Simulation summary

Q: What does ωB97M-V//ωB97X-D3(BJ) give for gaseous NiCpF (name: (cyclopentadienyl)fluoronickel) (remark: spin-contaminated)?
A: The energy change on structural relaxation of the cation after vertical ionization is -0.25 eV.

Task: estimate the ωB97M-V//ωB97X-D3(BJ) result for gaseous Ti(OiPr)3 (name: triisopropoxotitanium).
Answer: energy change on structural relaxation of the cation after vertical ionization -0.42 eV

Q: What does ωB97M-V//ωB97X-D3(BJ) give for gaseous La(vinyl)Cl2 (name: dichloro(vinyl)lanthanum)?
A: The energy change of the cation on relaxation from the neutral geometry (with rearrangement) is -1.20 eV and the E(anion, optimized) − E(anion, neutral geometry) is -0.14 eV.

Q: What does ωB97M-V//ωB97X-D3(BJ) give for gaseous MoOCl2 (name: dichlorooxomolybdenum)?
A: The energy change on structural relaxation of the cation after vertical ionization is -0.34 eV and the E(anion, optimized) − E(anion, neutral geometry) is -0.11 eV.

Task: estimate the ωB97M-V//ωB97X-D3(BJ) result for gaseous IrMe(CO) (name: carbonyl(methyl)iridium).
Answer: energy change on structural relaxation of the cation after vertical ionization -0.11 eV and E(anion, optimized) − E(anion, neutral geometry) -1.29 eV

Task: estimate the ωB97M-V//ωB97X-D3(BJ) result for gaseous TaHF3 (name: trifluorohydridotantalum).
Answer: energy change on structural relaxation of the cation after vertical ionization -0.88 eV and E(anion, optimized) − E(anion, neutral geometry) -0.74 eV

Task: estimate the ωB97M-V//ωB97X-D3(BJ) result for gaseous NiCl2(thf) (name: dichloro(tetrahydrofuran)nickel) (remark: DFT may falsely share the charge between the ion's pieces).
Answer: E⁺(R$_{cation}$) − E⁺(R$_{neutral}$) for a cation made of weakly interacting fragments -1.40 eV

Q: What does ωB97M-V//ωB97X-D3(BJ) give for gaseous PdMe (name: methylpalladium)?
A: The energy change on structural relaxation of the cation after vertical ionization is -0.11 eV and the E(anion, optimized) − E(anion, neutral geometry) is 0.00 eV.

Q: What does ωB97M-V//ωB97X-D3(BJ) give for gaseous Si(SiMe3)Cl2 (name: dichloro(trimethylsilyl)silicon)?
A: The energy change on structural relaxation of the cation after vertical ionization is -0.93 eV and the E(anion, optimized) − E(anion, neutral geometry) is -0.79 eV.

Task: estimate the ωB97M-V//ωB97X-D3(BJ) result for gaseous IrCl (name: iridium monochloride) (remark: not a one-electron transition, so may not be a spectrum's first strong band).
Answer: energy change on structural relaxation of the cation after vertical ionization -0.08 eV

Task: estimate the ωB97M-V//ωB97X-D3(BJ) result for gaseous C2F (name: fluoroethynyl radical).
Answer: energy change on structural relaxation of the cation after vertical ionization -0.35 eV and E(anion, optimized) − E(anion, neutral geometry) -0.21 eV

Q: What does ωB97M-V//ωB97X-D3(BJ) give for gaseous BiF (name: bismuth monofluoride)?
A: The energy change on structural relaxation of the cation after vertical ionization is -0.07 eV and the E(anion, optimized) − E(anion, neutral geometry) is -0.07 eV.

Q: What does ωB97M-V//ωB97X-D3(BJ) give for gaseous GaMe3(NH3) (name: amminetrimethylgallium)?
A: The energy change on structural relaxation of the cation after vertical ionization is -1.03 eV.

Task: estimate the ωB97M-V//ωB97X-D3(BJ) result for gaseous InMe2(SiH3) (name: dimethyl(silyl)indium).
Answer: energy change on structural relaxation of the cation after vertical ionization -0.91 eV and E(anion, optimized) − E(anion, neutral geometry) -0.48 eV

Q: What does ωB97M-V//ωB97X-D3(BJ) give for gaseous SiF(NMe2) (name: (dimethylamido)fluorosilicon)?
A: The energy change on structural relaxation of the cation after vertical ionization is -0.46 eV.

Q: What does ωB97M-V//ωB97X-D3(BJ) give for gaseous TiCpF (name: (cyclopentadienyl)fluorotitanium)?
A: The energy change on structural relaxation of the cation after vertical ionization is -0.16 eV.